When the reaction Ru(Me-amd)2(CO)2* + O* → Ru(CH3NC(CH3)NCH2)(Me-amd)(CO)2* + OH* on Ru(0001) precovered with 7.5 O per nm² (1.59 nm² cell, Me-amd: N,N'-dimethylacetamidinate) is calculated with rev-vdW-DF2 (remark: this method missed its lab check on clean surfaces' barriers; the clean surface was searched harder than the layer; the clean surface's cell may differ in width), the energy of the transition state less that on the clean surface, both relative to the gas is 2.27 eV.

When the reaction Mo(acac)3* → Mo(acac)2* + acac* on Mo(110) precovered with 3.4 C₂H₅ per nm² (1.75 nm² cell, acac: acetylacetonate) is calculated with rev-vdW-DF2 (remark: this method missed its lab check on clean surfaces' barriers; it binds differently on the clean surface), the energy of the transition state less that on the clean surface, both relative to the gas is 2.19 eV.

We ran optB88-vdW//rev-vdW-DF2 on the reaction H2* → 2 H* on Ir(211) precovered with 9.1 O per nm² (1.09 nm² cell) (remark: the same calculation in rev-vdW-DF2 missed its lab check on clean surfaces' barriers; the layer has a lower arrangement that the search missed; the search may have missed a lower arrangement of the layer; the saddle is mainly another motion than the bond's breaking; the clean surface's value is doubtful) and found that its energy of the transition state less that on the clean surface, both relative to the gas is 0.00 eV.

We ran optB88-vdW//rev-vdW-DF2 on the reaction Rh(EtCp)(chd)* → Rh(cyclo[C(CHCH3)CHCHCHCH])(chd)* + H* on Rh(111) precovered with 7.6 O per nm² (1.57 nm² cell, chd: 1,3-cyclohexadiene) (remark: the same calculation in rev-vdW-DF2 missed its lab check on clean surfaces' barriers; the layer has a lower arrangement that the search missed; the barrier may be too high, as the path starts above the reactants' lowest state; counts from the reactant's rearranged layer; the top may be too high, as its layer is in a higher form than the reactant's; the search may have missed a lower arrangement of the layer; it binds differently on the clean surface) and found that its energy of the transition state less that on the clean surface, both relative to the gas is 0.54 eV.